Computed values

3R-MoSSe (R3m) (at 4 GPa) was studied in r²SCAN+D3(BJ), where its cell volume per atom equals 17.9 Å3/atom.